2-electron reduction of aqueous [TeO2(OH)4]²⁻, with uptake of 2 H⁺, to [TeO3]²⁻ and 3 H2O | ωB97M-V/SMD//B3LYP-D4 with no outer waters (remark: this method missed its lab check; the method's mean absolute error on like measurements is 0.49 V) | standard electrode potential relative to the standard hydrogen electrode (SHE): 0.95 V